We ran r2SCAN on r2SCAN+rVV10 geometries on intact adsorbed HCHO on a-Al₂O₃ functionalized with OH at 7.2 groups/nm² (coverage 0.90 per nm²) (remark: one small patch, and a learned potential made the glass; the surface is metastable, as it has a lower form; at best metastable, as a reacted form is lower) and found that its adsorbate-induced vacuum level shift relative to the adsorbate-free surface is -0.55 eV. When Cr on the Mg site (Cr_Mg) in rock-salt MgO (in its lowest form at each charge) is calculated with DD-r2SCAN (remark: the supercell may bias an open shell's anisotropy; not checked against measurements), the minimum principal component of the elastic dipole tensor for q = 0 (positive = expansive) is 1.4 eV, the intermediate principal elastic dipole component, charge 0 (sign convention: positive = expansive) is 1.4 eV and the elastic dipole tensor, max. principal value (q = 0, > 0 for expansion) is 8.1 eV.